DFT results

- Na2ZrGeSe4 (space group C2/c): r2SCAN+rVV10 magnetic moment 0.00 μB/atom
- tetragonal H6 Sc2 Y1 (space group I4/mmm, tetragonal): r2SCAN magnetic moment 0.00 μB/atom
- orthorhombic Ga1 I1 Te1 (space group Pnnm, orthorhombic): PBE magnetic moment 0.00 μB/atom
- LaGd7Be4O16 (space group P1): r2SCAN (remark: the magnetic order is undecided) magnetic moment 0.25 μB/atom
- Mo2Cr3Si (space group P63/mmc): r2SCAN (remark: the magnetic order is undecided) magnetic moment 0.00 μB/atom
- Sc5OsTl3 (space group P63/mcm): r2SCAN magnetic moment 0.00 μB/atom
- monoclinic Cr1 Hf1 Se4 Tl1 (space group P2/m, monoclinic): r2SCAN magnetic moment 0.00 μB/atom
- orthorhombic Au1 Pb1 Pt1 (space group Cmcm, orthorhombic): r2SCAN magnetic moment 0.00 μB/atom
- LiVO2 (space group P-1): r2SCAN+U magnetic moment 0.00 μB/atom
- CrS (space group Pbcm): PBE magnetic moment 0.00 μB/atom
- matlockite-type BaClF (space group P4/nmm): PBE magnetic moment 0.00 μB/atom
- Cu3PdNbS4 (space group P-42m): PBE magnetic moment 0.00 μB/atom
- cubic O1 Sb1 Sr3 (space group Pm$\bar{3}$m, cubic): PBE magnetic moment 0.00 μB/atom
- tetragonal B2 Pd1 Rh5 Sc2 (space group P4/mmm, tetragonal): r2SCAN magnetic moment 0.06 μB/atom
- monoclinic K1 Li1 Pt1 Se3 (space group C2/m, monoclinic): vdW-DF-cx magnetic moment 0.00 μB/atom
- tetragonal Li5 P1 S1 (space group P4/mmm, tetragonal): r2SCAN+rVV10 magnetic moment 0.00 μB/atom
- cubic Gd1 Li1 Sn1 (space group F$\bar{4}$3m, cubic): PBE magnetic moment 0.00 μB/atom
- tetragonal Ta3 Te2 W1 (space group P4mm, tetragonal): r2SCAN+rVV10 magnetic moment 0.00 μB/atom
- MgBeC (space group P4/nmm): r2SCAN+rVV10 magnetic moment 0.00 μB/atom
- orthorhombic As1 Na1 Rh1 (space group Cmcm, orthorhombic): r2SCAN magnetic moment 0.00 μB/atom
- C4N5S3Cl3 (space group P21/m): r2SCAN+D4 magnetic moment 0.00 μB/atom
- triclinic Co1 O6 Sb1 Sr2 (space group P$\bar{1}$, triclinic): r2SCAN+rVV10 magnetic moment 0.00 μB/atom
- UZr2O6 (space group Pmmn): r2SCAN+rVV10 magnetic moment 0.00 μB/atom
- cubic Laves phase SrPd2 (space group Fd-3m): r2SCAN magnetic moment 0.00 μB/atom
- hexagonal Bi1 Gd1 O6 Ra2 (space group P6$_{3}$mc, hexagonal): r2SCAN (remark: the magnetic order is undecided) magnetic moment 0.70 μB/atom
- anti-K2NiF4-type Sr$_{4}$P$_{2}$O: HSE06 magnetic moment 0.00 μB/atom
- orthorhombic Co1 Cr1 Fe1 O4 (space group Imma, orthorhombic): r2SCAN magnetic moment 0.14 μB/atom [measured: Co1 Cr1 Fe1 O4 (spinel, Fd-3m): saturation moment per atom = 0.143 μB]
- tetragonal TlInSe$_{2}$ (space group I4/mcm, tetragonal): r2SCAN magnetic moment 0.00 μB/atom
- orthorhombic Co1 Mn1 Se2 (space group Pna2$_{1}$, orthorhombic): r2SCAN magnetic moment 0.50 μB/atom
- hexagonal Si1 Tc1 Ti1 (space group P$\bar{6}$2m, hexagonal): r2SCAN magnetic moment 0.12 μB/atom
- CsAuO (space group Pnma): r2SCAN+rVV10 magnetic moment 0.00 μB/atom
- Pd2P2O7 (space group P-31m): r2SCAN magnetic moment 0.00 μB/atom